Calculated properties

PBEsol on HSE06 geometries predicts that the mean line of the regular O atoms inside the amorphous Hf0.5Zr0.5O2 in a stack of bilayer of a-Hf0.5Zr0.5O2 on top of a-SiO2 (remark: one small model of the interface) has a standard deviation of the initial-state O 1s core-level shift across atoms of 0.25 eV.
r²SCAN predicts that the 96 O atoms in amorphous 5:1:3 indium-gallium-zinc oxide (defect-free, melt-quenched sample 4) (remark: not checked against measurements; a learned potential made the glass) has a standard deviation of the initial-state O 1s core-level shift across atoms of 0.34 eV, a lowest initial-state O 1s BE shift relative to the site average of -0.76 eV and a most positive initial-state O 1s chemical shift from the average binding energy of these oxygen atoms of 0.92 eV.